| Formula | Symmetry | System | Method | Remark | Result |
|---|---|---|---|---|---|
| alpha-TeO₂ | P4₁2₁2, tetragonal | substitutional Au on the Te site | DFT-HSE06 | - | distance from the Au atom to its nearest neighbour, O (charge +1) 1.96 Å; displacement of the Au atom from the lattice site (charge +1) 0.51 Å; distance from the Au atom to its nearest neighbour, O (charge -1) 1.99 Å; displacement of the Au atom from the lattice site (charge -1) 0.56 Å; distance from the Au atom to its nearest neighbour, O (charge -2) 2.06 Å; displacement of the Au atom from the lattice site (charge -2) 0.59 Å |
| WO₃ | P2₁/c, monoclinic | Au in an interstitial position | DFT-HSE06 | this charge state isn't settled | distance from the Au atom to its nearest neighbour, O (charge +4) 1.97 Å; distance from the Au atom to its nearest neighbour, O (charge +3) 1.94 Å; distance from the Au atom to its nearest neighbour, O (charge +1) 2.33 Å |